amorphous In-Ga oxide (In:Ga = 1:5), Ga atom (bonded to 4 O; 3.79 Å from the defect) at an O vacancy holding one H (charge +1; as H on metal; the missing O was bonded to 1 In and 2 Ga; nearest metals Ga at 1.8 Å, In at 2.2 Å, Ga at 2.3 Å, Ga at 3.4 Å and Ga at 3.7 Å); LAK on r2SCAN geometries (remark: such values missed their lab check; a learned potential made the glass); quadrupole interaction constant C_Q of the ⁷¹Ga nucleus -21.9 MHz
Rh_2 cluster on hydroxylated α-Al<sub>2</sub>O<sub>3</sub>(0001) with 15.3 bridging OH groups per nm², lowest form found, unreacted with the surface; r2SCAN+rVV10 (remark: this method missed its lab check); −E<sub>form</sub> per atom of the adsorbed cluster, relative to isolated adatoms (positive = stable) 0.91 eV; E<sub>detach</sub> (one atom to an isolated adatom) 1.81 eV; formation energy per atom with respect to bulk metal 3.77 eV; E<sub>b</sub> = (E<sub>slab</sub> + n E<sub>atom</sub> − E<sub>cluster</sub>/slab)/n 2.01 eV